First-principles data

AlW2 [I4/mcm, No. 140]; TM; cell volume per atom 15.2 A^3/atom
ordered IrIn0.5Ga0.5 [P4/mmm, No. 123]; vdW-DF-cx (remark: doubtful: it includes the strain energy of another functional's geometry); formation energy from the elements -0.20 eV atom⁻¹
AlPt2TiSr [I-4m2, No. 119]; WC; calculated band gap 0.00 eV
Al2CuAsSe2 [I-4m2, No. 119]; PET-OMAD-S (machine-learned potential); formation energy from the elements -0.54 eV atom⁻¹
Pb2HgI3Cl [Cm, No. 8]; hybrid DFT (HSE06) (remark: doubtful: it relaxed to a cell whose proportions differ from the given one's by over 8%); calculated band gap 2.90 eV
KNa2Ag3SbP [R3m]; DFT (r2SCAN); mass per unit volume 4.629 g/cm^3; average nearest-neighbor distance 2.809 Å; length of lattice vector a 5.743 Å; unit cell dimension c 21.16 Å; mean first-shell distance at the Ag site 2.465 Å
In3CuSr2 [Cm, No. 8]; HISS; calculated band gap 0.00 eV
ZnCu2GeS3Te [Cm, No. 8], under +4.5% shear between [001] and [010]; hybrid DFT (HSE06) (remark: without LO-TO splitting); ω_max(Γ) 370 cm^-1
LaCu2BiO2S2 [P4mm]; MS-B86bl (remark: doubtful); hole conductivity effective mass (directional harmonic mean) 1.568 m_0
ordered GaAs0.5Sb0.5 [Pmm2, No. 25], using the Al2AsSb cell parameters; hybrid DFT (HSE06); calculated band gap 0.43 eV; vs expt.: unstrained GaAs0.5Sb0.5 (alloy, F-43m): band gap 0.81 eV
LiCuSi4P6 [Cm]; hybrid DFT (HSE06); conduction-band effective mass 0.33 m_0
Pt2HfMgSr [I-4m2, No. 119]; DFT (r2SCAN); e-ph resistivity at 300 K (I ∥ ab) 27.57 μΩ cm; phonon-limited resistivity along the c axis at 300 K 41.39 μΩ cm; electron-phonon coupling strength λ 0.326; electron mean free path (EMFP) at 300 K 6.375 nm
RhNaRb2I5Br [Cm, No. 8]; DFT-LDA; cell volume per atom 35.7 A^3/atom
Na2Al2OSe3 [C2]; DFT (r2SCAN); hole conductivity effective mass (directional harmonic mean) 1.147 m_0
PbZr3Ba4O12 [Im-3m, No. 229]; WC; cell volume per atom 14.8 A^3/atom
Au2SnCuIn2 [C2]; DFT (PBEsol); mass per unit volume 11.22 g/cm^3; average nearest-neighbor distance 2.751 Å; length of lattice vector a 9.659 Å; lattice parameter b 5.248 Å; unit cell dimension c 5.191 Å; β (conventional cell) 115.0 degrees
Sr2LiNS [P4/mmm, No. 123]; SevenNet-l3i5 (machine-learned potential); elastic constant C44 21.86 GPa; Poisson's ratio (Hill) 0.257; longitudinal sound speed in the polycrystalline material 5.043 km/s; polycrystalline transverse sound velocity 2.883 km/s; θD^el 343.8 K
Be2Cs2PAs [P-6m2, No. 187]; PET-OMat-S (machine-learned potential); formation energy from the elements -0.32 eV atom⁻¹
Zr3MgN [Pmmm, No. 47]; DFT (PBEsol); density of states within about 0.2 eV of the Fermi energy 0.580 states/eV per atom; G_Hill 38.53 GPa; Hill Young's modulus EH 102.5 GPa; Poisson's ratio (Hill) 0.330; longitudinal sound speed in the polycrystalline material 5.223 km/s; polycrystalline transverse sound velocity 2.631 km/s
ZnBeTe2 [P-4m2, No. 115], +1.5% uniaxial deformation along [001], cell otherwise fixed; DFT (PBEsol); strain energy 1.176 meV atom⁻¹; uniaxial stress (+ tensile, − compressive) 1.268 GPa
Lu2Ba3O7 [I4/mmm, No. 139], at a pressure of 3 GPa; DFT (r2SCAN); density of states within about 0.4 eV of the Fermi energy 0.797 states/eV per atom
Al3CuRhPt [I4/mmm, No. 139]; DFT (PBEsol); formation energy from the elements -0.75 eV atom⁻¹
AlTiC2 [P3m1, No. 156], using the WAlC2 cell parameters; DFT (r2SCAN) (remark: doubtful: two programs disagree under PBEsol); density of states within about 0.2 eV of the Fermi energy 0.602 states/eV per atom; largest atomic spin magnetic moment 0.444 Bohr magnetons; direction-averaged Drude plasma frequency 2.075 eV; ħω_p,ab 2.199 eV; free-carrier plasma energy in the c direction 1.802 eV; orientation-averaged ρλ product 22.93 10⁻¹⁶ Ω m²
ordered CdS0.75Te0.25 [Pm, No. 6]; hybrid DFT (HSE06); maximum zone-centre vibrational frequency of the computational cell 280.5 cm^-1
Al7Nb [P2/m, No. 10]; DFT (r2SCAN); average distance from the Nb site to its 12 nearest neighbors 2.845 Å
GaP; DFT (r2SCAN); maximum zone-centre vibrational frequency of the computational cell 368.9 cm^-1
Hf4PbGeAs6 [I-42m]; HISS; density of states within about 0.4 eV of the Fermi energy 0.334 states/eV per atom; enthalpy of mixing ΔH_mix from the P-4m2 end members Hf2GeAs3 and Hf2PbAs3 22.06 meV atom⁻¹
Pd2Te2SeS [Pm]; DFT-LDA; cell volume per atom 20.4 A^3/atom
RhNa2O2F [P-3m1, No. 164]; WC (remark: doubtful: it includes the strain energy of another functional's geometry); formation energy from the elements -1.65 eV atom⁻¹
AuAg2MnS4 [I-42m, No. 121], (001) biaxial strain, ε = +1%; r²SCAN+rVV10; net spin moment 0.27 Bohr magnetons per atom
Li2SiSe3 [Imm2], on the lattice of Li2GeSe3; hybrid DFT (HSE06); calculated band gap 1.74 eV
ScHBrI [P63mc]; HSE06+D3; calculated smallest direct gap 3.430 eV